- 4H-SiC, Cl dopant on a C site, at the h site of C, total magnetic moment 0 μ_B for q = +1 and 1 μ_B for q = 0: DFT-HSE06 (remark: the spin is unsure) configuration coordinate displacement ΔQ for the +1/0 transition 1.48 amu^½ Å, maximum displacement of any atom between the q = +1 and q = 0 geometries 0.26 Å
- GaP (gallium phosphide), Au dopant on a Ga site, spin magnetic moments of 2 and 1 μB in charge states 0 and -1, respectively: HISS (remark: the spin is unsure) configuration coordinate displacement ΔQ for the 0/-1 transition 2.41 amu^½ Å, maximum displacement of any atom between the q = 0 and q = -1 geometries 0.11 Å
- alpha-quartz SiO2 (space group P3221), P on Si's site, net spin 0 μB at charge +1 and 1 μB at charge 0: DFT-r2SCAN (remark: one charge is never the lowest (negative U)) configuration coordinate displacement ΔQ for the +1/0 transition 4.68 amu^½ Å, maximum displacement of any atom between the q = +1 and q = 0 geometries 0.54 Å
- GaN (gallium nitride), K dopant on a Ga site, spin magnetic moments of 1 and 2 μB in charge states +1 and 0, respectively: HISS (remark: the spin is unsure; may be a broken-symmetry spin state) configuration coordinate displacement ΔQ for the +1/0 transition 2.05 amu^½ Å, maximum displacement of any atom between the q = +1 and q = 0 geometries 0.14 Å
- Si, substitutional Zn atom complexed with the Fe interstitial, spin magnetic moments of 4 and 3 μB in charge states 0 and -1, respectively: HISS configuration coordinate displacement ΔQ for the 0/-1 transition 1.44 amu^½ Å, maximum displacement of any atom between the q = 0 and q = -1 geometries 0.16 Å
- monoclinic HfO2 (space group No. 14), S dopant on an O site, 3-fold Hf-coordinated O site, mean distance 2.08 Å, total magnetic moment 1 μB for q = +3 and 0 μB for q = +2: DFT-HSE06 (remark: it has rearranged away from the named sites; one charge is never the lowest (negative U)) configuration coordinate displacement ΔQ for the +3/+2 transition 4.88 amu^½ Å, maximum displacement of any atom between the q = +3 and q = +2 geometries 0.44 Å
- beta-Si3N4 (space group P63/m), Zn on Si's site, net spin 1 μB at charge -1 and 0 μB at charge -2: HISS configuration coordinate displacement ΔQ for the -1/-2 transition 1.22 amu^½ Å, maximum displacement of any atom between the q = -1 and q = -2 geometries 0.10 Å
- a-HfO2/a-In3GaZn2O8 interface with a nearby oxygen vacancy, mixed Ga/In/Zn coordination (1/2/1), 1.7 Å inside a-In3GaZn2O8 from interface 1: DFT-HSE06 (remark: one site in one model; the glass itself may hold the carrier; a nearby site is lower; a lower state of another sort isn't counted; a lower structure may be missing; this method missed its lab check; includes rebonding) configuration coordinate displacement ΔQ for the +2/0 transition 16.6 amu^½ Å
- InGaZnO4 (indium gallium zinc oxide) (space group No. 10), F interstitial, cation-ordered structure, total magnetic moment 2 μB for q = +1 and 1 μB for q = 0, metastable configuration at q = 0: HISS (remark: the same atoms are lower as another defect) configuration coordinate displacement ΔQ for the +1/0 transition 4.94 amu^½ Å, maximum displacement of any atom between the q = +1 and q = 0 geometries 0.57 Å
- missing O atom near the interface of amorphous SiO2 with amorphous InGaZnO4, atomistic model 2, mixed Ga/In/Zn coordination (1/1/1), 2.3 Å inside a-InGaZnO4 from interface 1: DFT-HSE06 (remark: one site in one model; one charge is only metastable; the glass itself may hold the carrier; the defect moves or rebonds away from this site; includes a wider rearrangement of the stack; not converged with the cell's size; an unsure charge correction; a lower structure may be missing; this method missed its lab check; includes rebonding) configuration coordinate displacement ΔQ for the +2/0 transition 49.4 amu^½ Å
- HfZrO4 (space group Pc), Pt on Hf's site, net spin 1 μB at charge -5 and 0 μB at charge -6: DFT-HSE06 (remark: it has rearranged away from the named sites; one charge is never the lowest (negative U); an unsure charge correction) configuration coordinate displacement ΔQ for the -5/-6 transition 3.41 amu^½ Å, maximum displacement of any atom between the q = -5 and q = -6 geometries 0.16 Å
- corundum (Al2O3), Pd dopant on an Al site, spin magnetic moments of 1 and 0 μB in charge states -2 and -3, respectively: DFT-HSE06 configuration coordinate displacement ΔQ for the -2/-3 transition 6.42 amu^½ Å, maximum displacement of any atom between the q = -2 and q = -3 geometries 0.59 Å
- monoclinic Ga2O3, vacant O site complexed with the H interstitial, O site in a shell of 3 Ga, mean radius 1.91 Å, charge states +3 and +2 with net moments of 0 μB and 1 μB respectively, the +3 state being metastable: DFT-HSE06 (remark: it has rearranged away from the named sites; one charge is never the lowest (negative U); the pair isn't bound at some charges) configuration coordinate displacement ΔQ for the +3/+2 transition 7.19 amu^½ Å, maximum displacement of any atom between the q = +3 and q = +2 geometries 0.76 Å
- extra H atom at an interstitial site near the amorphous ZrO2/amorphous SiO2 interface, 0.8 Å inside a-SiO2 from interface 1, coordinated by 1 O (q = +1) or 1 Zr (q = -1): DFT-HSE06 (remark: one site in one model; includes a wider rearrangement of the stack; not converged with the cell's size; its depth differs with its charge; this method missed its lab check; includes rebonding) configuration coordinate displacement ΔQ for the +1/-1 transition 19.6 amu^½ Å
- vacant O site near the junction of Al2O3 with the (001) surface of Si, 4.3 Å inside amorphous Al2O3 from interface 1 between Al2O3 and the upper (001) surface of Si, 3-fold Al-coordinated site: DFT-HSE06 (remark: one site in one model; a metastable level; includes a wider rearrangement of the stack; an unsure charge correction; this method missed its lab check; includes rebonding) configuration coordinate displacement ΔQ for the +1/0 transition 15.2 amu^½ Å
- vacant N site near the junction of Si3N4 with the (001) surface of Si, interface 1, depth 3.2 Å into a-Si3N4, 3 silicon neighbors: DFT-HSE06 (remark: one site in one model; a metastable level; this method missed its lab check) configuration coordinate displacement ΔQ for the +1/0 transition 2.5 amu^½ Å